First-principles data

PBEsol (partly with r2SCAN force constants) + T-matrix and Boltzmann transport gives the O vacancy in IGZO (space group R3m, no. 160) (ordered model, O site with 1 Zn and 3 In neighbors, q = +2, without phonon-carrier scattering, isotropic average) (remark: the same calculation in r2SCAN missed its lab check on dopants that give free carriers; the defect's scattering is probably a little low; the real, disordered material conducts heat much less well; a lower structure may have been missed; this charge state may not be the stable one) a lattice thermal conductivity at 300 K (1e17 defects/cm³) of 23.2 W/(m K), a lattice thermal conductivity at 300 K (1e18 defects/cm³) of 23.2 W/(m K), a lattice thermal conductivity at 300 K (1e19 defects/cm³) of 22.5 W/(m K), a lattice thermal conductivity at 300 K (1e20 defects/cm³) of 18.9 W/(m K) and a lattice thermal conductivity at 300 K (1e21 defects/cm³) of 10.9 W/(m K).
r2SCAN+rVV10//rev-vdW-DF2 gives the decomposition CNH2* → CNH* + H* over Si-terminated IrSi(011), indexed with b < a < c (remark: not checked against measurements) a reaction energy (each species adsorbed separately) of -0.25 eV.